Computed values

We ran hybrid DFT (HSE06) on interstitial O near the orthorhombic Hf₀.₅Zr₀.₅O₂(100)/amorphous Al₂O₃ interface (2.4 Å into the amorphous Al2O3 from interface 1, bonded to 4 Al at charge 0, bonded to 3 Al at charge -2, Fermi level at the VBM of orthorhombic Hf0.5Zr0.5O2, against O2 molecules) (remark: one site in one model; not checked against measurements) and found that its defect formation energy in charge state 0 is 0.96 eV.

We ran hybrid DFT (HSE06) on near-interfacial oxygen vacancy in the Al₂SiO₅/GaN(0001) system (2.6 Å into amorphous Al₂SiO₅ from interface 1 (Ga face, (0001), of GaN), site bonded to 2 Si, E_F at the GaN VBM, relative to O₂ molecules) (remark: one site in one model; not converged with the cell's size; not checked against measurements) and found that its defect formation energy in charge state +1 is 3.34 eV.

When atomic H adsorbed on Mo(110) precovered with 2.3 acac per nm² (1.75 nm² cell, acac: acetylacetonate) is calculated with rev-vdW-DF2 (remark: this method missed its lab check on clean surfaces; the layer has a lower arrangement that the search missed), the E_form (ref. H₂(g)) is -0.67 eV.

When SiH₃ adsorbed on the PF₃-precovered Si-terminated Mo₃Si(110) surface (3.7 PF₃/nm²) (cell cross-section 1.35 nm^2) is calculated with RPBE//rev-vdW-DF2 (remark: the same calculation in rev-vdW-DF2 missed its lab check on clean surfaces), the E_f (vs. SiH₄(g), H₂(g)) is -0.03 eV and the coverage-induced change in adsorption energy from the clean surface (positive if weaker) is 0.65 eV.

We ran DFT (r2SCAN) on interstitial Si near the interface of HfO2/SiO2 on Si(001) (2.5 Å into the amorphous HfO2 from interface 2, the first interface of SiO2 with HfO2, bonded to 1 Hf + 3 O at charge +2, bonded to 1 Hf + 3 O at charge 0, Fermi level at the VBM of Si, against Si) (remark: one site in one model; not converged with the cell's size; not checked against measurements) and found that its defect formation energy in charge state 0 is 2.21 eV.

We ran hybrid DFT (HSE06) on V_O in a-In-W-O (In:W = 14:1) (site average, E_F at the conduction-band edge, referenced to ½O₂) (remark: a learned potential made the glass; not checked against measurements; single trapped electrons weren't searched, and may be lower in hybrids; some of its traps are shallow in r2SCAN, and may ionise in a larger cell; at some sites another trap is over 1 eV lower) and found that its formation energy in charge state 0 is 3.37 eV.

When H adatom on the Ni-terminated (100) facet of δ-Ni₂Si, with lattice parameters b < a < c and 5.7 Cl atoms per nm² preadsorbed (cell cross-section 1.05 nm^2) is calculated with RPBE//rev-vdW-DF2 (remark: the same calculation in rev-vdW-DF2 missed its lab check on clean surfaces), the E_form (ref. H₂(g)) is -0.15 eV and the coverage-induced change in adsorption energy from the clean surface (positive if weaker) is 0.03 eV.

We ran r2SCAN+rVV10//rev-vdW-DF2 on CH₂OH adsorbed on the MeCp-precovered Ir(111) surface (1.9 MeCp/nm²) (cell cross-section 1.61 nm^2) (remark: the same calculation in rev-vdW-DF2 missed its lab check on clean surfaces) and found that its formation energy relative to CH₄(g), H₂O(g) and H₂(g) is 0.92 eV.

When oxygen interstitial close to the amorphous Al₂O₃/amorphous In₃GaZn₂O₈ interface (2.4 Å into the amorphous In3GaZn2O8 from interface 1, bonded to 2 Ga + 1 O at charge +2, bonded to 2 Ga + 1 Zn at charge -2, Fermi level at the VBM of amorphous In3GaZn2O8, against O2 molecules) is calculated with hybrid DFT (HSE06) (remark: one site in one model; the defect moves or rebonds away from this site; not checked against measurements), the defect formation energy in charge state +1 is 0.15 eV and the defect formation energy in charge state 0 is 1.26 eV.

We ran hybrid DFT (HSE06) on oxygen interstitial close to the amorphous La₂O₃/amorphous SiO₂ interface (3.2 Å into amorphous La₂O₃ from interface 1, bonded to 4 La + 1 O at charge +2 and to 4 La at charge -2, E_F at the VBM of amorphous La₂O₃, vs O₂ molecules) (remark: one site in one model; includes a wider rearrangement of the stack; the defect moves or rebonds away from this site; not converged with the cell's size; not checked against measurements) and found that its defect formation energy in charge state +2 is -3.13 eV, its defect formation energy in charge state +1 is -1.00 eV and its defect formation energy in charge state 0 is 0.09 eV.

When interstitial O in amorphous In-Ga-Zn oxide (In:Ga:Zn = 3:1:2) (at a site where it rests at charge 0 as a peroxide ion, with O bonded to Zn at 1.93 Å, In at 2.44 Å, and O bonded to In at 2.27 Å, In at 2.31 Å, In at 2.32 Å, Fermi level at the conduction band minimum, against ½O2) is calculated with HISS (remark: a learned potential made the glass; not checked against measurements, and a related check on crystals missed; one site in one model), the formation energy in charge state 0 is 1.17 eV.

When additional O atom adsorbed on the Si-terminated (112) surface of tetragonal WSi₂ carrying 12.1 preadsorbed O per nm² (cell cross-section 1.24 nm^2) is calculated with optB88-vdW//rev-vdW-DF2 (remark: the same calculation in rev-vdW-DF2 missed its lab check on clean surfaces; the surface itself rearranges; the layer rearranges into a higher form than its reference, and a lower one may exist; may include a further rebuilding of the surface), the E_f (vs. H₂O(g), H₂(g)) is -1.26 eV and the coverage-induced change in adsorption energy from the clean surface (positive if weaker) is -0.19 eV.

We ran DFT (r2SCAN) on a near-interfacial H_i defect in the SiO₂-on-4H-SiC(11̄00) structure (1.8 Å deep in a-SiO₂ from interface 2, 1 O bonded in charge state +1, 1 O bonded in charge state -1, E_F = VBM of 4H-SiC, H₂-molecule chemical potential) (remark: one site in one model; not checked against measurements) and found that its defect formation energy in charge state +1 is -0.49 eV.

When single H atom on CoAl(110) (Al/Co termination) with 7.7 preadsorbed CH₃ per nm² (cell cross-section 0.91 nm^2) is calculated with RPBE//rev-vdW-DF2 (remark: the same calculation in rev-vdW-DF2 missed its lab check on clean surfaces), the E_form (ref. H₂(g)) is -0.31 eV and the coverage-induced change in adsorption energy from the clean surface (positive if weaker) is 0.29 eV.

We ran DFT (r2SCAN) on an Al vacancy in the near-interface region of SiO₂ on polar-face Al₀.₂₅Ga₀.₇₅N (3.9 Å into the Al0.25Ga0.75N from interface 2, the N face, (000-1), of Al0.25Ga0.75N against SiO2, at a site bonded to 4 N, Fermi level at the VBM of Al0.25Ga0.75N, against fcc Al) (remark: one site in one model; a broken-symmetry spin state; not checked against measurements) and found that its defect formation energy in charge state +1 is 9.10 eV.

We ran RPBE//rev-vdW-DF2 on CH₃N(CH)CHCH adsorbed on the Co/Si-terminated CoSi₂(110) surface (remark: the same calculation in rev-vdW-DF2 missed its lab check) and found that its formation energy relative to CH₄(g), NH₃(g) and H₂(g) is 5.38 eV.

We ran DFT (r2SCAN) on oxygen interstitial close to the amorphous ZrO₂/amorphous Al₂O₃ interface (5.3 Å into amorphous ZrO₂ from interface 1, bonded to 3 Zr at charge +2 and to 3 Zr at charge -2, E_F at the VBM of amorphous ZrO₂, O₂ molecule reference) (remark: one site in one model; not converged with the cell's size; its depth differs with its charge; not checked against measurements) and found that its defect formation energy in charge state -2 is 2.56 eV.

We ran DD-PBE0 on interstitial H in amorphous In-Sn oxide (In:Sn = 1:1) (mean over sites, Fermi level at the conduction band minimum, against ½H2) (remark: a learned potential made the glass; not checked against measurements) and found that its formation energy in charge state +1 is -1.00 eV and its E_f (q = -1, hydride only at q = -1) is 1.41 eV.

When interstitial O near the interfaces of the Si(001)/SiO₂/Hf₀.₅Zr₀.₅O₂ stack (0.1 Å into the amorphous Hf0.5Zr0.5O2 from interface 2, the first interface of SiO2 with Hf0.5Zr0.5O2, bonded to 1 Si + 2 Zr at charge 0, bonded to 1 Si + 2 Zr at charge -2, Fermi level at the VBM of Si, against O2 molecules) is calculated with DFT (r2SCAN) (remark: one site in one model; the defect moves or rebonds away from this site; its depth differs with its charge; not checked against measurements), the defect formation energy in charge state -2 is -2.80 eV.

We ran DD-PBE0 on an O vacancy in amorphous In2O3 (in cells of 150 atoms) (mean over sites, Fermi level at the conduction band minimum, against ½O2) (remark: a learned potential made the glass; not checked against measurements) and found that its formation energy in charge state +2 is 1.80 eV.

We ran optB88-vdW//rev-vdW-DF2 on CCHCHC adsorbed on Al/Ru-terminated RuAl(110) (remark: the same calculation in rev-vdW-DF2 missed its lab check) and found that its E_f (vs. CH₄(g), H₂(g)) is 4.29 eV.

We ran DFT (r2SCAN) on substitutional Cl on the O site in amorphous In-Zn-O (In:Zn = 2:1) (averaged over sites, E_F = CBM, ½Cl₂ and ½O₂ references) (remark: a learned potential made the glass; not checked against measurements; some sites trap no further electrons) and found that its formation energy in charge state +1 is 0.63 eV.

We ran DFT (r2SCAN) on interstitial H near the interface of Si3N4 on Si(001) (0.4 Å into the amorphous Si3N4 from interface 1, bonded to 1 N at charge +1, bonded to 1 Si at charge -1, Fermi level at the VBM of Si, against H2 molecules) (remark: one site in one model; its rebonding leaves an atom further out short of a bond; not checked against measurements) and found that its defect formation energy in charge state 0 is 1.20 eV.

We ran HSE06+D3(BJ) on a near-interface W vacancy in the hBN/1L WSe₂ heterostructure (3.2 Å into the monolayer WSe2 from interface 2, at a site bonded to 6 Se, Fermi level at the VBM of monolayer WSe2, against bcc W) (remark: one site in one model; includes a wider rearrangement of the stack; the carrier is trapped on other atoms nearby; not converged with the cell's size; a hybrid's energy for a metal is a doubtful reference; not checked against measurements) and found that its defect formation energy in charge state -1 is 6.81 eV, its defect formation energy in charge state -2 is 8.03 eV and its defect formation energy in charge state -3 is 9.92 eV.